Calculated properties

With r²SCAN, we obtain for the (10-11) surface of TaMn2Fe6 (R-3) a γ_surf of 2.2 J/m². With r²SCAN+rVV10, we obtain for the S(013) surface (Pnnm, No. 58) a γ_surf of 0.1 J/m².